First-principles data

Ag2AuVS4 in I-42m
functional: SCAN
DOS within ~0.4 eV of EF: 0.228 states/eV per atom

hexagonal MgCu6Zn6(10-11) surface in No. 191, 11.4 Å thick
functional: DFT-r2SCAN
surface energy σ: 1.38 J/m^2

fluorite-type PtSn2 in No. 225, Sn-site Pb, 1 of 16 replaced
functional: rev-vdW-DF2
remark: doubtful: it includes the strain energy of another functional's geometry
energy of substitution: 0.37 eV

CdHg3S3Se in R3m, Al substituting for Hg (next to 1 S and 3 Se), 1 in 12
functional: DFT-r2SCAN
unit-cell edge length a: 4.229 Å
unit cell dimension c: 41.29 Å
doped-site bond distance d_avg, averaged over the 4 nearest neighbours: 2.394 Å
lattice volume change on a per-atom basis: -0.707 %

monoclinic MgSbSe2Br(100) surface in No. 12, 13.0 Å thick
functional: DFT-HSE06
surface energy σ: 0.16 J/m^2

Ru3PtAl4 in Pmmm, Zn substituting for Al (next to 6 Al and 8 Ru), 1 in 16
functional: DFT-HSE06
DOS within ~0.4 eV of EF: 0.330 states/eV per atom

hexagonal Mg6Y2Zr in No. 191, neutral Mg-site vacancy, 27-atom cell, μi = μi(pure element)
functional: DFT-PBEsol
defect formation enthalpy ΔHf: 1.39 eV

trigonal Pt2Si in No. 157, Pt-site Sc (4-fold site), 1 of 18 replaced
functional: DFT-HSE06
remark: doubtful: it includes the strain energy of another functional's geometry
energy of substitution: 0.46 eV

LuNbO4 in C2/m, (001) surface, 13.5 Å film
functional: vdW-DF-cx
conduction band minimum below the vacuum level: 3.92 eV

VTe4, 2D sheet
functional: DFT-PBEsol
vacuum work function: 4.90 eV

trigonal AgTlRhF6 in No. 149
functional: DFT-r2SCAN
DOS within ~0.4 eV of EF: 0.590 states/eV per atom
DOS spin polarization near EF: -54.81 %
largest on-site spin moment: 0.452 Bohr magnetons

tetragonal Ti3Pd5 in No. 123
functional: PET-OMat-S (machine-learned potential)
volume: 15.7 Å³/atom